Calculated properties

compound  symmetry  case  theory  remark  result
InBiBa2S5  Pnma  Mg incorporated on the In sublattice  r²SCAN+rVV10, against HSE06's band edges  -  position of the defect's donor level below E_CBM 2.22 eV; Mg acceptor level above the valence band maximum 0.70 eV; depth of the defect's deepest level from the nearer band edge 0.70 eV
Ac3Si6N11  P4bm  B incorporated on the Si sublattice  r²SCAN, against HSE06's band edges  -  position of the defect's donor level below E_CBM 3.97 eV; B acceptor transition level relative to the VBM 0.77 eV; depth of the defect's deepest level from the nearer band edge 0.77 eV
ZnSiN2  I-42d  interstitial Ag  a hydrogen-like model (on r²SCAN's band mass)  a hydrogen-like estimate  position of the defect's donor level below E_CBM 0.06 eV
chalcopyrite AlCuS2  -  interstitial H  r²SCAN+rVV10, against HSE06's band edges  -  position of the defect's donor level below E_CBM 1.88 eV; acceptor charge transition level referenced to the VBM 1.26 eV; depth of the defect's deepest level from the nearer band edge 1.26 eV